YZn10Al2 in Fmmm; r2SCAN; Re ε_r at 633 nm wavelength: -9.6; imaginary part of the relative permittivity at 633 nm: 47
NbAgAu in P4/nmm; r2SCAN; Re ε_r at 633 nm wavelength: -7.0; imaginary part of the relative permittivity at 633 nm: 23
CaAg2Ge2 in I4/mmm; r2SCAN; Re ε_r at 633 nm wavelength: 0.80; imaginary part of the relative permittivity at 633 nm: 11
MnRuSi2 in P4/mmm; r2SCAN; Re ε_r at 633 nm wavelength: 8.0; imaginary part of the relative permittivity at 633 nm: 9.5